DFT results

Q: What does LAK ΔSCF on r²SCAN geometries give for a hydroxyl's O at interstitial H (charge -1; with two electrons trapped on metals) in amorphous In-Ga-Zn oxide (In:Ga:Zn = 2:3:1) (remark: a learned potential made the glass; some sites may ionize in a larger cell; some sites aren't minima in HSE06; some sites include a lasting rearrangement of the glass; most sites are probably less stable than at charge +1)?
A: The scatter (1σ) of the core-level O 1s binding-energy shift (over 34 sites) is 0.50 eV.